{"formula": "PdTeSe", "sg": "P3m1, trigonal", "case": "neutral tellurium on the palladium site, 27-atom cell, from the pure elements", "xc": "DFT-PBEsol", "formation enthalpy [eV]": 1.46}
{"formula": "cubic BaSnO3", "sg": "Pm-3m", "case": "Al substituting for Sn, 1 in 8", "xc": "PET-MAD-S 1.6 (machine-learned potential)", "substitutional energy [eV]": -1.09}
{"formula": "In2SeS", "sg": "R3m, rhombohedral", "case": "atomically thin sheet, 3 layers", "xc": "rVV10", "cleavage energy [J/m2]": 0.33}
{"formula": "bcc elemental potassium", "xc": "r2SCAN+rVV10", "DOS within ~0.2 eV of E_F [states/eV per atom]": 0.701, "average electron speed at the Fermi level [10⁵ m/s]": 8.993}
{"formula": "LiSbSe2", "sg": "P2_1/m, monoclinic", "case": "(010) face, 11.5 Å film", "xc": "HSE06@PBE", "ionization potential (IP) [eV]": 5.21}
{"formula": "KO3Br", "case": "(11-20) film, about 12 Å thick, with Se for the outermost O", "xc": "DFT-PBEsol", "ionization potential (IP) [eV]": 5.88}
{"formula": "HfZrTi2W8", "sg": "P3m1, trigonal", "case": "neutral tungsten on the titanium site (next to 3 Ti, 12 W and 1 Zr), 36-atom cell", "xc": "r2SCAN+rVV10", "DOS within ~0.4 eV of E_F [states/eV per atom]": 0.510}
{"formula": "elemental iron", "sg": "Fm-3m, cubic", "case": "(111) face, 15.7 Å film", "xc": "DFT (LDA)", "remark": "doubtful", "DOS within ~0.2 eV of E_F [states/eV per atom]": 1.757}
{"formula": "sodium ferrite", "sg": "C2/m, monoclinic", "case": "cobalt atom occupying an iron lattice site, 1 in 8", "xc": "DFT-PBEsol", "remark": "doubtful: the moment doesn't fit the electron count, so bands are partly filled on this k-mesh", "total spin moment m_s of the cell [Bohr magnetons]": 4.558, "maximum local spin moment [Bohr magnetons]": 3.715}
{"formula": "Te", "sg": "Pm-3m", "case": "(001) surface, 19.2 Å film", "xc": "DFT (LDA)", "remark": "doubtful: it includes the strain energy of another functional's geometry", "γ_surf [J/m2]": 0.30}
{"formula": "TiNiSi2", "sg": "Pmn2_1, orthorhombic", "case": "(100) face, 5.7 Å film", "xc": "r2SCAN+rVV10", "remark": "doubtful: it includes the strain energy of another functional's geometry", "γ_surf [J/m2]": 1.75}
{"formula": "defect chalcopyrite CdAl2Te4", "sg": "I-4", "case": "In substituting for Cd, 1 in 5", "xc": "SevenNet-0 (machine-learned potential)", "substitutional energy [eV]": 0.36}
{"formula": "Sb4S3Te3", "sg": "Cm, monoclinic", "case": "atomically thin sheet, 2 layers", "xc": "HSE06@PBE", "calculated E_g (direct) [eV]": 0.676}
{"formula": "Al4GeO8", "sg": "C2/m, monoclinic", "case": "(001) face, 7.6 Å film", "xc": "DFT-PBE", "calculated E_g (direct) [eV]": 1.687}
{"formula": "MoSeTe", "sg": "P-3m1, trigonal", "xc": "PET-OMat-S+D3(BJ) (machine-learned potential)", "average volume per atom [Å3/atom]": 22.0}
{"formula": "diyttrium triselenide", "sg": "R-3m, rhombohedral", "case": "atomically thin sheet, 3 layers", "xc": "DFT (LDA)", "CBM depth below vacuum [eV]": 5.05}
{"formula": "HfZr3S2Se4Te2", "case": "atomically thin sheet", "xc": "rev-vdW-DF2", "remark": "doubtful", "ionization potential (IP) [eV]": 5.08}
{"formula": "Ti5VC6", "sg": "C2/m, monoclinic", "case": "(010) face, 9.0 Å film", "xc": "DFT-PBE", "work function [eV]": 3.33}
{"formula": "Co2Cu", "sg": "P-3m1, trigonal", "xc": "DFT-PBE", "net spin moment [μB per atom]": 1.07}
{"formula": "W3MoSi8", "sg": "Immm", "case": "(010) surface, 3.9 Å film", "xc": "DFT-PBE", "calculated bandgap energy [eV]": 0.00}
{"formula": "LiC", "sg": "Immm, orthorhombic", "case": "phosphorus atom occupying a carbon lattice site, 1 in 16", "xc": "revPBE", "remark": "doubtful: it includes the strain energy of another functional's geometry", "substitutional energy [eV]": 1.41}
{"formula": "Sb2SeTe2", "case": "atomically thin sheet", "xc": "DFT-PBEsol", "calculated largest E_g near the Fermi energy [eV]": 0.731, "calculated HOMO-LUMO gap [eV]": 0.731}
{"formula": "ZrSiGe2O8", "sg": "P2/m, monoclinic", "xc": "PBE0@PBE", "calculated bandgap energy [eV]": 4.29}
{"formula": "GeSi2N4", "sg": "Pm, monoclinic", "case": "antimony atom occupying a germanium lattice site (site 1 of 2), 1 in 4", "xc": "DFT-PBEsol", "total spin moment m_s of the cell [Bohr magnetons]": 0.999, "maximum local spin moment [Bohr magnetons]": 0.190}
{"formula": "Sn3SiGe2O12", "sg": "P2", "xc": "DFT-PBEsol", "remark": "doubtful: it includes the strain energy of another functional's geometry", "ΔH_f [eV atom⁻¹]": -1.56}
{"formula": "CsCNS", "sg": "Pnma, orthorhombic", "case": "(100) face, 4.1 Å film", "xc": "DFT-r2SCAN", "ionization potential (IP) [eV]": 6.07}
{"formula": "Hg5SSe2Te2", "sg": "R3m", "case": "(11-20) surface, 8.8 Å film", "xc": "PET-OMAD-S+D3(BJ) (machine-learned potential)", "γ_surf [J/m2]": 0.34}
{"formula": "1T-stannic sulfide", "case": "atomically thin sheet, 1 layer", "xc": "DFT-HSE06", "ionization potential (IP) [eV]": 7.36, "observed": "SnS2 (P-3m1): ionisation energy 6.44 eV (single crystal, 300 K, slight surface contamination, possible band bending, XPS)"}
{"formula": "Ga5N2P2As", "sg": "R3m, rhombohedral", "xc": "PET-OMAD-S (machine-learned potential)", "ΔH_f [eV atom⁻¹]": -0.20}
{"formula": "AlIn2Ga3P6", "sg": "Cm, monoclinic", "xc": "PET-MAD-S 1.6 (machine-learned potential)", "isotropic aggregate V_P [km/s]": 5.559, "transverse acoustic velocity v_T in polycrystalline form [km/s]": 3.162, "elastic Debye temperature θ_D [K]": 372.7}
{"formula": "WMoS2Se2", "sg": "P-6m2, hexagonal", "case": "neutral selenium vacancy defect, under -1.5% of biaxial strain in the (0001) plane (on the ordered crystal's own axes), 24-atom cell", "xc": "PBE+D3(BJ)", "average outward displacement of the defect's nearest neighbors [Å]": -0.050, "maximum host-atom displacement Δr_max [Å]": 0.067}
{"formula": "CoNiSi4", "sg": "R-3m, rhombohedral", "case": "neutral silicon on the nickel site, 24-atom cell", "xc": "RPBE", "DOS within ~0.4 eV of E_F [states/eV per atom]": 0.265}